Calculated properties

Ca4PAsI2 [P2/m] was studied in GGA-PBEsol (remark: doubtful), where its electron effective mass equals 0.44 m₀. CaMgAgAlS4 [I-4] was studied in r2SCAN+D3(BJ), where its electron effective mass equals 0.28 m₀. Within DFT-LDA, CsNa2BN2 [I4/mmm] (remark: doubtful) is found to have an electron effective mass of 0.56 m₀. Sr4Te2BrCl3 [Cm] was studied in HSE06+D3(BJ) (remark: doubtful), where its electron effective mass equals 0.48 m₀. Within SCAN+rVV10, La2OTeS [Ima2] is found to have an electron effective mass of 0.44 m₀. SrN3F [P2_1/m] was studied in r2SCAN+D3(BJ), where its electron effective mass equals 1.33 m₀. ordered Cd0.25Mg0.75O [R-3m] was studied in GGA-PBEsol, where its electron effective mass equals 0.33 m₀. Within r²SCAN, Li3PSe4 [Pmn21] (remark: doubtful) is found to have an electron effective mass of 0.70 m₀.